First-principles data

Compound  Symmetry  Case  Functional  Remark  Spin-up minus spin-down electron count in the atom's Voronoi cell [electrons]
sinoite (Si<sub>2</sub>N<sub>2</sub>O)  -  substitutional Ti on the Si site, charge -2, spin 1, about C1 symmetry, nucleus: Si with 1 O at 1.64 Å and 3 N at 1.64 to 1.75 Å, 3.31 Å from the atom with the most spin  DD-PBE0 on HSE06 geometries  this charge is never the stable one; the ground state is unsure  0.013
rutile SnO<sub>2</sub>  -  substitutional Ga on the Sn site, charge +1, spin 1, about C2v symmetry, nucleus: Sn with 6 O at 2.05 to 2.09 Å, 3.57 Å from the atom with the most spin, mean of 4 alike  DD-PBE0 on HSE06 geometries  -  -0.001
Si  -  complex of N on a lattice site and C on a lattice site, charge 0, spin 1/2, about C3v symmetry, nucleus: Si with 4 Si at 2.35 to 2.36 Å, 5.54 Å from the atom with the most spin, mean of 3 alike  PBEsol on HSE06 geometries  sensitive to the k-mesh  0.009
4H-SiC  -  substitutional Mg on the Si site, 4H polytype, charge +1, spin 3/2, on the quasi-cubic site of Si, about C3v symmetry, nucleus: Si with 4 C at 1.86 to 1.88 Å, 1.86 Å from the atom with the most spin, mean of 6 alike  PBEsol on HSE06 geometries  -  0.009
beta-Si<sub>3</sub>N<sub>4</sub>  -  Pt interstitial, charge +1, spin 1/2, about Ci symmetry, nucleus: Si with 4 N at 1.71 to 1.77 Å, 2.8 Å from the atom with the most spin, mean of 2 alike  DD-PBE0 on HSE06 geometries  -  -0.002
α-quartz SiO<sub>2</sub>  P3<sub>2</sub>21  complex of an O-site vacancy and substitutional Hf on the Si site, charge -1, spin 1/2, about C1 symmetry, nucleus: Si with 3 O at 1.68 Å and 1 Hf at 2.62 Å, 2.62 Å from the atom with the most spin  DD-PBE0 on HSE06 geometries  a lower, rearranged state exists  0.161
monoclinic HfO<sub>2</sub>  P2<sub>1</sub>/c  substitutional C on the O site, charge -1, spin 1/2, on the O site with 4 Hf at a mean 2.20 Å, about C1 symmetry, nucleus: Hf with 6 O at 2.05 to 2.29 Å and 1 C at 2.18 Å, 2.18 Å from the atom with the most spin  PBEsol on HSE06 geometries  this charge is never the stable one  0.018
hexagonal La<sub>2</sub>O<sub>3</sub>  -  oxygen–lanthanum divacancy, charge -2, spin 1/2, on the O site with 4 La at a mean 2.39 Å, about Cs symmetry, nucleus: La with 7 O at 2.36 to 2.75 Å, 5.51 Å from the atom with the most spin  PBEsol on HSE06 geometries  -  0.003
baddeleyite (ZrO<sub>2</sub>)  -  complex of a H interstitial and a H interstitial, charge -1, spin 1/2, about C1 symmetry, nucleus: Zr with 7 O at 2.08 to 2.26 Å, 3.24 Å from the atom with the most spin  PBEsol on HSE06 geometries  this charge is never the stable one  0.124
ordered Hf<sub>0.5</sub>Zr<sub>0.5</sub>O<sub>2</sub>  Pc  substitutional La on the Hf site, polar orthorhombic phase, Hf and Zr in alternate (001) planes, charge +1, spin 1, about C1 symmetry, nucleus: La with 8 O at 2.29 to 3.04 Å, part of the defect, 4.7 Å from the atom with the most spin  DD-PBE0 on HSE06 geometries  a lower, rearranged state exists; the defect's images may have set the spin's place  0.042